formula  symmetry  case  theory  remark  result
clean Si(001)-(2×1) surface with Sb as the topmost atomic layer  -  reaction Sn (adatom) + Sb (top layer) → Sn (top layer) + Sb (adatom) (an adatom's exchange into the top layer), 2.36 nm² slab cell  RPBE//r2SCAN+rVV10  not checked against measurements; the path was followed in a higher electronic state  Δ_rE 0.67 eV
F2 on fluorinated monoclinic ZrO2(-111) with 18.0 F/nm²  -  coverage 0.75 per nm², reacted: split into 2 × F (on Zr), 1 F-F bond opened  rev-vdW-DF2//r2SCAN+rVV10  not checked against measurements; the surface is metastable, as it has a lower form; other products may be lower  reactive adsorption energy E_ads vs. gas-phase adsorbate (more negative = stronger binding) -2.40 eV
AlCl(NSi2H6) + Cl⁺ + 2e⁻ channel in the electron ionization of gas-phase AlCl2(NSi2H6)  -  -  CCSD(T)//ωB97X-D3(BJ)  not checked against measurements  0 K thermochemical threshold energy 17.94 eV
gas-phase dissociation Mo(NtBu)2Me2 → Mo(NtBu)2Me + CH3  -  -  PBE0-D3(BJ)//ωB97X-D3(BJ)  not checked against measurements  0 K bond dissociation energy 2.93 eV
amorphous HfO2 surface with a starting OH density of 6.7 nm⁻², of which 1.7 nm⁻² has been replaced by bromine  -  lateral cell area of 1.20 nm²  HSE06//r2SCAN+rVV10  a rebuilt layer, which a real surface needn't reach; one patch of a glass that a learned potential made  vacuum level offset between the modified and unmodified surfaces (modified minus unmodified), referenced to the bulk-like region of the slab 0.99 eV
MoCl5* → MoCl4* + Cl* on Mo(110) precovered with 10.7 Si/nm²  -  simulation cell of 1.12 nm² in the surface plane  optB88-vdW//rev-vdW-DF2  the same calculation in rev-vdW-DF2 missed its lab check on clean surfaces' barriers; an adsorbed state may be short-lived; it may split as it lands; no saddle, as the path falls straight to the products  forward barrier on the proposed reaction coordinate, measured from the adsorbed reactant 0.04 eV
amorphous InGaZnO4  -  O atom (bonded to 3 In and 1 Zn; 3.08 Å from the defect) at interstitial H (charge -1; as H on metal; nearest metals In at 1.8 Å, In at 2.0 Å, Ga at 3.0 Å, Ga at 3.0 Å and In at 3.1 Å)  DFT (r2SCAN)  not checked against measurements; a learned potential made the glass; usually not the lowest form at this charge; includes a lasting rearrangement of the glass; without the cell's charged background, about 0.2 eV higher per unit of positive charge; with the core hole its sign may differ  O 1s BE shift (initial state only) vs. mean O BE of the defect-free film 0.22 eV; O 1s binding energy shift without final-state effects, relative to the same atom in the absence of the defect -0.18 eV
amorphous SiO2 surface with 4.1 OH nm⁻²  -  etch step (*O)2SiF2 + HF(g) + HF(g) → (*O)SiF3 + *OH + HF(g) (HF breaking the Si-O back bond, with a second HF as the proton's relay; once the site has reacted with 1 HF), site with one Si atom initially bonded to two F (1.57, 1.57 Å) and two O (1.61, 1.61 Å), 1.45 nm² surface cell  HSE06-D3(BJ)//r2SCAN+rVV10  not checked against measurements; one patch of a glass that a learned potential made; one site of one small amorphous model; the surface is metastable, as it has a lower form  coadsorption energy of the two molecules before reaction (negative = bound) -1.17 eV; net reaction energy including product desorption, relative to the separated reactants -0.50 eV; E_rxn at the best site found, isolated reactants to isolated products -0.56 eV; energy change from the separated reactants to the products as adsorbed, desorption not included -0.82 eV; energy change on desorption of the gaseous product 0.32 eV
bond scission of adsorbed SiH(CH3)3 that gives Si(CH3)3* and H* on cobalt (0001)  -  -  optB88-vdW//rev-vdW-DF2  the same calculation in rev-vdW-DF2 missed its lab check; the path may rise further; it probably has a faster way to split; only an estimate, as no saddle converged  activation energy from the adsorbed reactant 0.45 eV; transition-state energy relative to the gas-phase reactant -0.05 eV
oxygen vacancy in amorphous In–Ga–Zn–O (In:Ga:Zn = 1:3:2)  -  168-atom cell, configuration 1, Fermi energy at the conduction band edge, ½O2 reference  DD-PBE0  a learned potential made the glass; not checked against measurements  E_f at the most stable site (q = 0) 2.94 eV
4H-carborundum  P63mc, hexagonal  phosphorus interstitial migration, path: the lowest for long-range travel within one plane, charge -1  DD-r2SCAN  a rival form or path lies close; not checked against measurements  volume of migration, defined as +∂E_m/∂p -3.8 Å^3; ∂E_m/∂ε_biax in the (001) plane, tensile strain positive 174 meV/%; lower limit over orientations of the slope of hopping barrier versus tensile strain, uniaxial loading along [100] -21 meV/%; max. dE_m/dε over orientations (uniaxial stress ∥ [100], tensile ε > 0) 161 meV/%
amorphous Al2O3 on an amorphous In3GaZn2O8 substrate  -  model's 6 O atoms bonded to two In, one Ga and one Zn in the amorphous In3GaZn2O8 in a stack  PBEsol on HSE06 geometries  atoms' shifts narrowly missed their lab check; one small model of the interface  ⟨ΔE_B⟩ of O 1s (initial state, zero at the mean line inside the amorphous In3GaZn2O8) 0.26 eV; minimum O 1s binding energy shift without final-state screening, measured from the average line inside the amorphous In3GaZn2O8 -0.04 eV; max. initial-state O 1s BE shift (vs. mean BE inside the a-In3GaZn2O8) 0.66 eV
amorphous Al2O3 with 7.2 OH per nm²  -  reaction AlMe3 → AlMe2* + Me* (AlMe3 = trimethylaluminium) at a full inhibitor layer of bis(dimethylamino)dimethylsilane (bound by SiMe2(NMe2)2 + H* → SiC4H12N* + C2H7N; 1.8 per nm²), 1.11 nm² cell, gas at 10 Pa  transition-state theory on HSE06-D3(BJ)//r2SCAN+rVV10  not checked against measurements; from a constrained structure, not a true saddle; one patch of a glass that a learned potential made; the product can fall back, so it assumes a further step that takes 1 s; the slab has a lower form; the true top may be higher; with estimated vibrations  log10 of the net rate per site in s⁻¹ at 150 °C, for this reaction in the absence of competing ones -11.9; log10 of the net rate per site in s⁻¹ at 250 °C, for this reaction in the absence of competing ones -9.7; log10 of the net rate per site in s⁻¹ at 350 °C, for this reaction in the absence of competing ones -10.1
dimer-reconstructed Si0.5Ge0.5(100) bearing OH on Si and H on Ge in all dimers, in an alternating left-right pattern along the row  -  C atom (in C2H6In; bonded to 3 H and In; one of 2 alike) of reacted InMe3 (split into C2H6In (on Ge and O) and CH3 (on Si)), adsorption density 0.82 nm⁻²  HSE06 ΔSCF on r2SCAN+rVV10 geometries  its lab check passed, but had no case like this; one random arrangement of the alloy; other products may be lower  C 1s BE (vs. E_vac of the adsorbate-free surface, one-point calibration to experiment) 287.97 eV
an O vacancy with added F near the interface of amorphous Al2O3 on bixbyite In2O3(001)  -  0.1 Å into the amorphous Al2O3 from interface 1  hybrid DFT (HSE06)  one site in one model; shallow levels aren't counted  most stable charge state from the valence-band maximum to the conduction-band minimum of bixbyite In2O3 1 e
CH3CH2CH2C/Ni(111)  -  -  rev-vdW-DF2  -  net QTAIM charge on the adsorbate -0.29 e; work function change upon adsorption at one adsorbate per 0.85 nm² -0.70 eV; maximum harmonic vibrational wavenumber of the adsorbate 3008 cm⁻¹
Si(100)-(2×1) with one Cl on each dimer atom and adsorbed HfF4  -  not dissociated, surface concentration 0.85E14 cm-2  RPBE-D3//r2SCAN+rVV10  not checked against measurements; at best metastable, as a reacted form is lower in r2SCAN+rVV10  adsorption energy E_ads (negative = exothermic) -0.09 eV
Ru(0001) precovered with one monolayer of H in threefold fcc hollows  -  butanethiol adsorbed, lateral cell area: 1.01 nm²  optB88-vdW//r2SCAN+rVV10  not checked against measurements  energy of molecular adsorption, with negative values meaning bound -0.69 eV
interstitial Cl in a stack of amorphous Al2O3 between Mo(110) electrodes  -  2.6 Å from the electrode's outer plane at interface 1, 8.9×10¹³ per cm²  DFT (r2SCAN)  one site in one model  change in the electrode's Bader electron count caused by the defect -0.48; nearest-neighbour distance of the Cl atom (Cl–Al) 2.34 Å; Bader charge of the Cl atom -0.78 e
bare Cu(111) substrate  -  ordered monolayer of the sulfonic acid C6H6O3S (R-SO3H → RSO3* + ½ H2, R = phenyl), molecules packed at 3.64 per nm², 1 to a cell  rev-vdW-DF2  this kind of calculation missed its lab check; such tilts were far too large  tail tilt angle θ from the surface normal 38 °
the gas-phase dissociative electron attachment e⁻ + PH2(SMe) → PH2 + SMe⁻  -  -  CCSD(T)//ωB97X-D3(BJ)  not checked against measurements  0 K thermochemical threshold energy 0.88 eV
SiMe3Cl adsorbed on bare β-Mo2N(001)  -  not dissociated, surface concentration 0.69E14 cm-2  r2SCAN+rVV10  this method missed its lab check; the surface is metastable, as it has a lower form; at best metastable, as a reacted form is lower in r2SCAN+rVV10  adsorption energy E_ads (negative = exothermic) -0.91 eV
bare W(110)  -  reacted tricarbonyl(2,3-dimethylbutadiene)ruthenium (split into C8H10O2Ru (on W) and CO (on W)), coverage 0.88 per nm²  r2SCAN on r2SCAN+rVV10 geometries  other products may be lower  work function (WF) of the surface with the adsorbed species 4.29 eV
single O adatom on a freestanding 1T-PtS2 monolayer  -  -  dielectric-dependent range-separated hybrid r2SCAN  such values missed their lab check  charge-state transition level (1+/0) referenced to the VBM 0.11 eV; charge-state transition level (1+/0) under the CBM 3.05 eV; (+1/0) transition level referenced to vacuum -7.16 eV
a parallel bilayer of WSe2 sliding from AbA BcB to AbA CaC stacking  -  at +2% biaxial strain, sites lettered from the bottom, anions in capitals  DFT-LDA  not checked against measurements; the LDA lacks long-range dispersion  interlayer BE 12.87 meV Å⁻²
CsCl-type ruthenium monosilicide  Pm-3m, cubic  r2SCAN-optimized geometry  DFT (r2SCAN)  -  resistivity–mean free path product, constant-λ approximation 17.6 ×10⁻¹⁶ Ω m²
gas-phase DI process e⁻ + C2HF3 → 2e⁻ + CF2⁺ + CHF  -  parent molecule: trifluoroethylene  PBE0-D3(BJ)//ωB97X-D3(BJ)  -  0 K thermochemical threshold energy 16.12 eV
the second transition state in the aqueous cleavage of the Si-N bond of SiF3-NHSiH3 (a cluster model of silicon nitride) by F⁻ with NH4⁺  -  3 further explicit waters, etchant at 1 mol/L, its parts already together, associative path; at this point: Si-O forms  ωB97M-V/SMD//B3LYP-D4  -  Wiberg bond order (WBO) of the silicon–nitrogen bond to the leaving group 0.72; IAO atomic charge at the Si centre 1.97 e; leaving-nitrogen IAO charge -1.20 e; Wiberg bond index of the forming Si–O bond 0.14
Al7BN8  Cm, monoclinic  indium dopant on an aluminum site (In_Al), ordered-alloy cell, site 4b, N coordination number 4, mean interatomic distance to these N atoms 1.90 Å  DFT (r2SCAN)  -  closest indium–nitrogen distance, charge state -2 2.13 Å; distance of the In atom from the lattice site, charge -2 0.22 Å
a-TiO2 with a surface OH coverage of 4.1 per nm²  -  tetrakis(dimethylamido)hafnium adsorbed on a full inhibitor layer of (dimethylamino)trimethylsilane (bound by SiMe3(NMe2) + H* → SiC3H9* + C2H7N; 3.4 per nm²), less one molecule per cell,, lateral cell area: 1.46 nm²  r2SCAN+rVV10  one patch of a glass that a learned potential made  minimum N(molecule)–H(surface) distance 1.55 Å; h(Hf) of the precursor above the uppermost heavy atom of the unperturbed layer 0.8 Å; adsorbate net charge from Bader analysis 0.12 e
gas-phase reaction Y(NiPr2)3 → YH(NiPr2)2 + iPrN=CMe2  -  -  PBE0-D3(BJ)  -  imaginary frequency of the transition state (absolute value) 315 cm⁻¹; r‡(C···H), breaking 2.036 Å; r‡(Y···N), breaking 2.380 Å; forming Y-H bond length in the transition state 2.090 Å
the reactant complex of the gas-phase insertion RhCl(PF3)2 + SiH2 → Rh(SiH2Cl)(PF3)2  -  singlet  PW6B95-D3(BJ)//ωB97X-D3(BJ)  not checked against measurements  ΔH(298 K) relative to separated reactants -230.2 kJ/mol